We ran GGA-PBE on hexagonal CoTiSn (#194) (+1% biaxial strain in the (10-10) plane) and found that its lattice parameter c is 5.588 Å, its density is 7.869 g/cc, its avg. NN distance r_NN is 2.635 Å, its shortest Co–neighbor distance in the first coordination shell is 2.556 Å, its maximum first-shell bond length around cobalt is 2.945 Å and its ε_zz (z normal to the (10-10) plane) is -1.011 %.
When rhombohedral CuSbSe₂ (#160) (at 1 GPa) is calculated with GGA-PBE (remark: doubtful), the lattice parameter c is 21.43 Å.
When hexagonal CoCu (#187) (+1.6% biaxial strain in the (10-10) plane) is calculated with GGA-PBE, the lattice parameter c is 4.332 Å, the density is 8.683 g/cc, the avg. NN distance r_NN is 2.482 Å, the shortest Cu–neighbor distance in the first coordination shell is 2.482 Å, the maximum first-shell bond length around copper is 2.611 Å and the ε_zz (z normal to the (10-10) plane) is -1.182 %.
When rhombohedral Mo₂CoNiSi₂ (#166) (+1.5% uniaxial strain along [11-20]) is calculated with GGA-PBEsol, the lattice parameter c is 18.65 Å, the density is 7.079 g/cc, the avg. NN distance r_NN is 2.369 Å, the shortest Ni–neighbor distance in the first coordination shell is 2.360 Å, the maximum first-shell bond length around nickel is 2.422 Å and the average lateral strain is -0.568 %.